Calculated properties

Within the study of adsorption in BEEF-vdW (on RPBE's structures), tetragonal GaBe2Ti2 (0 0 1) in P4/mbm (slab: large) is found to have a Bayesian error estimate σ for the adsorption energy of hydrogen (BEEF-vdW) of 0.08 eV, a BEEF-vdW ensemble spread in ΔE_ads(CO) of 0.30 eV and a standard deviation of E_ads(H) − E_ads(CO) over the BEEF-vdW ensemble of 0.27 eV.
Within the study of adsorption in BEEF-vdW (on RPBE's structures), monoclinic TiHf5N6 (1 3 1) in C2/m is found to have a Bayesian error estimate σ for the adsorption energy of hydrogen (BEEF-vdW) of 0.21 eV.